DFT results

Calculations on a Cu-for-Si substitution (Cu_Si) in α-quartz SiO₂ (charge +1, spin 2, about C2 symmetry, nucleus: O with 1 Si at 1.65 Å and 1 Cu at 1.74 Å, 1.74 Å from the atom with the most spin, mean of 2 alike) with PBEsol on HSE06 geometries (remark: a lower, rearranged state exists) yield an a_iso(¹⁷O) of -8.87 MHz, an A_dip(¹⁷O) (A∥ = A_iso + 2A_dip) of -4.64 MHz, a ¹⁷O CQ of 1.97 MHz and a local spin population from Voronoi analysis of 0.444 electrons.